First-principles data

compound  space group  system  functional  remark  Ba 3d core-level shift with respect to Ba_Hf in the -2 charge state [eV]  initial-state contribution to the Ba 3d core-level shift relative to substitutional Ba on the Hf site in charge state -2 [eV]  final-state component of the Ba 3d CLS (vs. Ba_Hf with q = -2) [eV]
monoclinic HfO2  P21/c  Ba on Hf's site next to Ba on Hf's site, charge 0, on the O site with 3 Hf at 2.04 to 2.14 Å, atom: Ba with 10 O at 2.34 to 3.25 Å, part of the defect  r2SCAN ΔSCF  such values missed their lab check, which had only other elements  2.05  2.11  -0.06